Simulation summary

Within SCAN+rVV10, RbNa₂TaSe₄ in I4̄2m (pressure: 8 GPa) is found to have a volume of 24.5 Å³ per atom.

LaAg₄Ga₂ in I4/mmm was studied in PBEsol, where its volume equals 18.8 Å³ per atom.

HfWPt₄ in Pmmm was studied in r²SCAN-L, where its volume equals 16.2 Å³ per atom.

TiSnSe2Te2 in C2/m was studied in PBEsol, where its volume equals 26.7 Å³ per atom.

Within LDA, Sr₆SnGeNF in F4̄3m is found to have a volume of 25.7 Å³ per atom.

LaIr₂GeSi in I4mm was studied in PBEsol, where its volume equals 17.7 Å³ per atom.

Within SevenNet-0 (machine-learned potential), TiNiGe in P6̄m2 is found to have a volume of 13.6 Å³ per atom.

Heusler MgNi₂In in Fm3̄m was studied in PBEsol, where its volume equals 14.2 Å³ per atom.

LuInOSe₂ in P4/nmm was studied in r2SCAN, where its volume equals 20.6 Å³ per atom.

CoWMo6 in C2/m was studied in HSE06 (remark: not the ground state), where its volume equals 15.1 Å³ per atom.

Within PBEsol, RuB in Immm is found to have a volume of 10.1 Å³ per atom.

MnAlPb in I4mm was studied in BEEF-vdW (remark: doubtful: it relaxed to a cell whose proportions differ from the given one's by over 8%), where its volume equals 20.8 Å³ per atom.